crystal, space group, system, method, calculated energy band gap [eV]
Sr2LaTaAs4, C2/m, -0.5% uniaxial strain along [010], r²SCAN, 0.00
ordered Zr₅Al₀.₅Ga₀.₅Sb₃, P-31m, -, LAK, 0.00
HfTa₄NbC₆, P3m1, -, WC, 0.00
VSnPtSe₆, P3m1, [11-20] axis strained uniaxially by +1.5%, r²SCAN+rVV10, 0.00